First-principles data

crystal & space group & method & remark & conduction-band effective mass [m_e] \\
\hline
CaSe$_3$ & Cmcm & HSE & - & 0.22 \\
Ti$_2$Pt$_2$GeSi & R3m & r²SCAN & - & 0.57 \\
BaSrSn & F$\bar{4}$3m & MS-PBEl & - & 0.91 \\
SrRuHgH$_6$ & R3m & AM05 & doubtful & 0.91 \\
RbSnAs & R3m & GGA-PBEsol & - & 0.07 \\
Ba2CaTe3 & P-3m1 & GLLB-SC & - & 0.39 \\
Pb4ZnTeSe4 & I4/m & TM & - & 0.23 \\
SiGeS2Se2 & Imma & r2SCAN+D3(BJ) & - & 0.33 \\